crystal, symmetry, case, theory, remark, result, lab value
CH3Cl, "Cmc2_1, no. 36", at p = 3 GPa, PET-OMAD-S+D3(BJ) (machine-learned potential), -, volume 9 Å³/atom, -
TaV5Rh2, P-4m2, -1% biaxial strain in the (001) plane, r²SCAN, -, volume 14 Å³/atom, -
Sn3GeO8, Pmmm, "+1% biaxial strain in the (010) plane, other dimensions held", HSE06@PBE, -, calculated band gap 2.4 eV, -
Mn2Co3Ga, "P-3m1, no. 164", -, GGA-PBEsol, doubtful, density of states within about 0.4 eV of the Fermi level 0.718 states/eV per atom, -
N, "Pa-3, no. 205", -, LDA, -, volume 17 Å³/atom, -
CuCr5Se8, F-43m, -, GGA-PBEsol, -, formation energy -0.4 eV/atom, -
FeCo4Ni4, I4/mmm, -, r²SCAN, doubtful: it includes the strain energy of another functional's geometry, formation energy 0.0 eV/atom, -
Sn3Ge12C, "P3m1, no. 156", -, MACE-MPA-0 (machine-learned potential), -, lowest optical phonon at the zone centre (negative if imaginary) 25.02 cm⁻¹, -
TaNbTi4Mo2, "P-4m2, no. 115", -, r²SCAN, -, density of states within about 0.2 eV of the Fermi level 1.750 states/eV per atom, -
Na2CoF6, Fm-3m, -, GGA-PBEsol, -, magnetic moment 0.1 μB/atom, -
WS3, "Pbcn, no. 60", at p = 0.5 GPa, HSE06+D3(BJ), -, calculated smallest direct gap 1.303 eV, -
BaSrNb4O12, "P2/m, no. 10", +2.4% (100) biaxial strain, GGA-PBEsol, -, "energy relative to the unstrained cell 8.245 meV/atom; mean in-plane stress, positive in tension 4.208 GPa", -
Mg2IrZnO6, "R3, no. 146", -, optB88-vdW, doubtful: it includes the strain energy of another functional's geometry, formation energy -1.9 eV/atom, -
β-oxygen (O), -, at p = 1.5 GPa, HSE06+D3, -, mean distance to the nearest neighbour 1.209 Å; shortest distance from O to its first shell of neighbours 1.209 Å; longest distance from O to its first shell of neighbours 1.209 Å, -
murdochite-type Mg6MnO8, -, -1% axial strain in the [001] direction, PBE0-1/3, -, calculated band gap 5.8 eV, -
Ti4CoNi3, "P-1, no. 2", "P-1 site ordering, fraction of unlike pairs = 38%", GGA-PBEsol, -, density of states within about 0.4 eV of the Fermi level 0.824 states/eV per atom; energy relative to the Cm order with 50% unlike pairs -2.638 meV/atom, -
Sc2Rh4GaAl, "P4/mmm, no. 123", -, vdW-DF3-opt1, -, density of states within about 0.2 eV of the Fermi level 0.141 states/eV per atom, -
Nb2MoReSe8, P3m1, -, SCAN+rVV10, -, volume 21 Å³/atom, -
MgCdZnTe3, "P6_3mc, no. 186", -, GGA-PBEsol, -, elastic constant C13 27.57 GPa; elastic constant C33 76.43 GPa; elastic constant C44 11.95 GPa; Poisson's ratio (Hill average) 0.342; longitudinal speed of sound in a polycrystal 3.471 km/s; transverse speed of sound in a polycrystal 1.702 km/s, -
HfVW2O10, "Cm, no. 8", -, GGA-PBEsol, -, magnetic moment 0.0 μB/atom, -
SrOsF6, "R-3m, no. 166", -, GGA-PBEsol, -, largest spin moment on one atom 1.140 μB, -
Nb3Mo13, "Amm2, no. 38", at p = 5 GPa, r²SCAN, -, longest distance from Mo to its first shell of neighbours 2.754 Å; change in volume -1.889 %, -
HgZn4S3Se2, "Imm2, no. 44", -, HSE06, -, calculated band gap 2.0 eV, -
6H-SiC, "P6_3mc, no. 186", "initial space group P63mc, form 1", GGA-PBEsol, -, calculated smallest direct gap 3.016 eV, "SiC (cubic, F-43m): smallest direct gap = 6.0 eV (300 K)"